Simulation summary

r²SCAN run on hafnium zirconate (P-1), Pb at the Hf position, atomically ordered alloy (remark: this charge state isn't settled) finished: Bader charge of the Pb atom in charge state +2 = 2.20 e